an O vacancy holding one H in amorphous In-Ga oxide (In:Ga = 2:1) (charge +1, with H bonded to In at 1.95 Å, In at 1.97 Å, and 2.59 Å from the nearest O) was studied in DFT (r2SCAN) (remark: a learned potential made the glass; this method's wavenumbers just missed their lab check), where its highest harmonic wavenumber of H equals 1284 cm^-1 and its Bader charge of the hydrogen atom equals -0.49 e.